First-principles data

[PBEsol] Sc2FeZn4Ge2 (space group I4/mmm, No. 139), spin polarisation off: V/N = 16.3 A^3/atom
[PBEsol] Fe10CoPd (space group C2/m, No. 12): V/N = 11.5 A^3/atom